Simulation summary

Formula  Space group  System  Functional  Remark  ω_max(Γ) [cm-1]
PtCo5  P-62m  -  PET-OMat-S (machine-learned potential)  without LO-TO splitting  250
LuSbO4  I41/a  -  MACE-MPA-0 (machine-learned potential)  without LO-TO splitting  700
LaAsS4  I41/a  -  SevenNet-0 (machine-learned potential)  without LO-TO splitting  332
C4H8N10O8  P-1  -  PET-OMat-S+D3(BJ) (machine-learned potential)  doubtful: it relaxed to a cell whose proportions differ from the given one's by over 8%; without LO-TO splitting  3288
Sc4RuCo2Zn  R-3m  -  GGA-PBEsol  without LO-TO splitting  271
BaTeBr6  C2/m  -  PET-MAD-S 1.6 (machine-learned potential)  without LO-TO splitting  187
Ga2BP2As  I-4m2  -  GGA-PBEsol  without LO-TO splitting  635
Pd7Pb  Fm-3m  -  EAM (force field)  without LO-TO splitting  198
Zr2Nb3CrN6  P3m1  -  MACE-MPA-0 (machine-learned potential)  without LO-TO splitting  490
PdNiCuSn  Pmmm  -  LDA  without LO-TO splitting  242
GdBi2O4Cl  P4/mmm  -3% biaxial strain in the (001) plane  MACE-MPA-0 (machine-learned potential)  without LO-TO splitting  544
In3AlNSb3  P3m1  -  HSE  without LO-TO splitting  520
TaMo3Ir2Co2  Fmm2  -  PET-OMat-S (machine-learned potential)  without LO-TO splitting  241
Pb2ZrSnO6  P4mm  -  GGA-PBEsol  without LO-TO splitting  720
RbNa2Bi  Pmmn  -  WC  without LO-TO splitting  178
RbIrS2  P63/mmc  -  PET-OMat-S (machine-learned potential)  without LO-TO splitting  329
Ca2LuRuO6  C2/m  -  SevenNet-0 (machine-learned potential)  without LO-TO splitting  709
In5GaAlP7  R3m  -  PET-OMat-S (machine-learned potential)  without LO-TO splitting  427
Co2OS  Pmmn  -  CHGNet 0.3.0 (machine-learned potential)  doubtful: it relaxed to a cell whose proportions differ from the given one's by over 8%; without LO-TO splitting  540
Be3PbS4  P-43m  -  r²SCAN  without LO-TO splitting  488
Ti2SbBi  R-3m  -  HSE  without LO-TO splitting  246
Pb2OPo  P4/nmm  -  PET-MAD-S 1.6 (machine-learned potential)  without LO-TO splitting  388
HfTiO4  P-421m  -1.6% (001) biaxial strain  GGA-PBEsol  without LO-TO splitting  832
Ir2Ga2Sn  P-3m1  -  r²SCAN  without LO-TO splitting  230